amorphous organosilicate dielectric (SiCOH) averaging 0.67 methyl groups per silicon atom (simulated as Si₂₇C₁₈O₄₅H₅₄), one HCl molecule, site of lowest insertion energy in one supercell, nearest atom of the unperturbed glass 2.67 Å from its center, tightest contact H–O 1.80 Å
functional: rev-vdW-DF2 on r²SCAN+rVV10 geometries
remark: not checked against measurements; the glass is a bond-switching model
binding energy of the dissolved species in the host (free gas as zero, negative if bound): -0.36 eV

amorphous InGaZnO4, O atom (bonded to 3 In and 2 Ga; 3.79 Å from the defect) at an O vacancy (charge 0; the missing O was bonded to 2 In, 1 Ga and 1 Zn; nearest metals In at 2.1 Å, Zn at 2.2 Å, In at 2.3 Å, Ga at 2.4 Å and Zn at 3.3 Å)
functional: DFT (r2SCAN)
remark: not checked against measurements; a learned potential made the glass; with the core hole its sign may differ
initial-state ΔBE(O 1s) vs. the O mean in the defect-free film: 0.62 eV
initial-state chemical shift of the O 1s XPS binding energy from the same atom's defect-free value: 0.17 eV

wurtzite ZnO with Mg on 16.7% of the cation sites, (0001) film at -1% biaxial strain, one quasi-random Zn40Mg8O48 cell
functional: r²SCAN+rVV10
average Bader charge per Zn atom: 1.28 e
average Bader charge per Mg atom: 1.74 e
average Bader charge per O atom: -1.36 e

adsorbed IrF₃ on Al/Ir-terminated IrAl(110)
functional: RPBE//rev-vdW-DF2
remark: the same calculation in rev-vdW-DF2 missed its lab check
adsorbate binding energy (negative = attractive): -4.26 eV
energy of formation from Ir(s), HF(g) and H₂(g): 0.66 eV

Ba-alloyed SrTiO₃ perovskite with 5 Ba on the Sr sublattice per 8 formula units, single SQS, relaxed to zero stress
functional: r²SCAN+rVV10
remark: not checked against measurements
E − 0.375 E(perovskite SrTiO₃) − 0.625 E(perovskite BaTiO₃): 17.3 meV per formula unit

SiFN(CH₃)₂* -> SiN(CH₃)₂* + F* on δ-Ni₂Si(100) with Ni termination, in the b < a < c setting
functional: rev-vdW-DF2
remark: this method missed its lab check
energy barrier for the surface reaction from the adsorbed initial state: 1.26 eV

amorphous Al₂O₃ with no terminating surface groups, tetrakis(dimethylamido)hafnium adsorbed on a full inhibitor layer of (dimethylamino)trimethylsilane (bound by SiMe3(NMe2) → SiC4H12N* + CH3*; 0.9 per nm²), 1.11 nm² of surface per supercell
functional: transition-state theory on r²SCAN+rVV10
remark: not checked against measurements; one patch of a glass that a learned potential made; with estimated vibrations
activation energy of non-dissociative desorption at 250 °C (Arrhenius): 0.98 eV
base-10 logarithm of the Arrhenius A factor for non-dissociative desorption in s⁻¹ at 250 °C: 19.1
lg(k_des/s⁻¹), molecular desorption, T = 150 °C: 7.4
lg(k_des/s⁻¹), molecular desorption, T = 250 °C: 9.6
lg(k_des/s⁻¹), molecular desorption, T = 350 °C: 11.1

Ge (space group #227), coherent (111) twin boundary, 3% tensile strain normal to the plane, including the work done against the constant normal stress, periodic repeat of 34 Å
functional: HSE06 on r²SCAN geometries
remark: not checked against measurements; a shift away from the gap comes only from the repetition
calculated BGN: 0.004 eV
valence band maximum relative to that of the perfect crystal: 0.015 eV
CBM shift relative to the perfect crystal: 0.010 eV